compound & space group & system & theory & result \\
\hline
Rh$_2$WO$_6$ & P4$_2$/mnm & (001) face, film thickness 13.5 Å & PET-OMat-S (machine-learned potential) & surface energy 1.4 J/m² \\
Heusler Co$_2$MnGa & - & arsenic on the cobalt site, site fraction 1/16 & DFT (PBEsol) & spin polarisation near the Fermi level 44.51 %; net spin moment of the cell 34.09 μB; largest spin moment on one atom 2.737 μB \\
Fe$_3$CoNi$_{12}$ & Amm2 & - & DFT (PBEsol) & calculated band gap 0.0 eV \\
LiNbWO6 & P-421m & (100) surface, 7.0 Å film & r2SCAN+rVV10 & electron affinity 4.9 eV \\